Calculations on O6Ta3Ti (No. 148) with DFT (r2SCAN) yield a shear modulus of elasticity of 84 GPa and an elastic modulus (E) of 216 GPa.

With r²SCAN+U, we obtain for Ca2HfO6Ti (No. 14) a shear modulus of elasticity of 104 GPa and an elastic modulus (E) of 261 GPa.

Calculations on LiGaAl2O2N2 (Pmc21) with a calculation of effective masses (r²SCAN on HSE06's structure, without spin-orbit coupling) (remark: or more) yield a hole effective mass in the heaviest direction of 50 m₀.

With DFT (r2SCAN), we obtain for Mo4TaTi (No. 123) a V/N of 16 Å3/atom.

With DFT (r2SCAN), we obtain for Al2NaNi4Si2Sr2 (No. 123) a shear modulus of elasticity of 22 GPa and an elastic modulus (E) of 53 GPa.

Calculations on Mo2Ni3Pd3W (No. 59) with DFT (r2SCAN) yield a ΔEf of 0.0 eV per atom.

With hybrid DFT (HSE06), we obtain for Ga2KNaO4 (No. 7) a magnetization M of 0.0 μB/atom.

Calculations on B2MoO4 (No. 122) with r²SCAN+U yield a magnetization M of 0.2 μB/atom.

With DFT (r2SCAN), we obtain for AlAs7Be8GdNa7O32 (No. 5) (remark: the magnetic order is undecided) a largest local moment of 6.86 μ_B, a μ0M of 0.12 T and an energy change from FM to the most stable non-FM ordering of 0.0 meV per magnetic atom.

With DFT (r2SCAN), we obtain for RbSr2CmSn12O16 (P3) a bulk modulus B0 of 33 GPa.

With DFT (r2SCAN), we obtain for InKPt3 (No. 194) a magnetization M of 0.0 μB/atom.

With DFT (r2SCAN), we obtain for GeIrO4 (No. 10) a magnetization M of 0.0 μB/atom.

Calculations on B6Ba2BrCo6Gd2 (No. 38) with DFT (r2SCAN) yield a D_calc of 7.00 g/cc, an energy above the lowest-energy combination of other phases of 38 meV per atom, a cohesive energy Ec of 5.19 eV per atom and an electronic density of states at the Fermi level N(EF) of 0.43 per eV per atom.

With hybrid DFT (HSE06), we obtain for AlSc3Se2Te4 (No. 141) a calculated band gap of 0.5 eV.

With hybrid DFT (HSE06), we obtain for AlO3Pm (No. 140) (remark: 4f levels left out) a calculated smallest valence-to-conduction band separation at the same k-point of 4.87 eV.

Calculations on CaO12Tl4U3 (No. 229) with DFT (r2SCAN) yield a V/N of 16 Å3/atom.

Calculations on C4Hf4NW (No. 87) with r²SCAN+rVV10 yield a shear modulus of elasticity of 202 GPa and an elastic modulus (E) of 490 GPa.

With DFT (r2SCAN), we obtain for BIr6Y2 (No. 225) a bulk modulus B0 of 239 GPa.

With r²SCAN+rVV10, we obtain for the (201) surface of Ba2SrIn2Se6 (C2/m) an E_vac − E_VBM of 5.5 eV.

With DFT (r2SCAN), we obtain for Ba3MgAu5 (P63/mcm) a D_calc of 9.19 g/cc, an energy above the lowest-energy combination of other phases of 87 meV per atom, a cohesive energy Ec of 3.46 eV per atom and an electronic density of states at the Fermi level N(EF) of 0.37 per eV per atom.

With DFT (r2SCAN), we obtain for B5Ba10CuN12 (No. 121) a shear modulus of elasticity of 32 GPa and an elastic modulus (E) of 83 GPa.

With DFT (r2SCAN), we obtain for Bi8La10O27 (No. 1) a shear modulus of elasticity of 29 GPa and an elastic modulus (E) of 75 GPa.

With hybrid DFT (HSE06), we obtain for O24SiSr23 (No. 6) a calculated band gap of 2.0 eV.

Calculations on Pd9Si2Zn9 (No. 10) with DFT (r2SCAN) yield a ΔEf of -0.5 eV per atom.

Calculations on a neutral O vacancy in TlIn5Hf2(BO3)8 (R-3) (O-rich) with DFT (r2SCAN) yield a ΔEf of 5.9 eV.

With r²SCAN, against HSE06's band edges, we obtain for Li_{Mg} in B2Mg3N4 (No. 21) an acceptor level above the VBM of 1.52 eV and a depth ΔE of the deepest defect level from the closer of Ec and Ev of 1.52 eV.

With r²SCAN+rVV10, we obtain for CsCuSe3Sn (No. 63) a V/N of 28 Å3/atom.

With DFT (r2SCAN), we obtain for La6Pd7Se3 (No. 123) a shear modulus of elasticity of 37 GPa and an elastic modulus (E) of 97 GPa.

With r²SCAN+rVV10, we obtain for SrZnSn2O6 (P42/nmc) a V/N of 12 Å3/atom.

Calculations on GeHfSe4 (No. 14) with r²SCAN+rVV10 yield a shear modulus of elasticity of 22 GPa and an elastic modulus (E) of 54 GPa.

Calculations on Bi7S12Y (No. 11) with r²SCAN+rVV10 yield a bulk modulus B0 of 40 GPa.

With DFT (r2SCAN), we obtain for the (10-11) surface of Sc2Re3Os (P63/mmc) a surface energy of 2.7 J m⁻².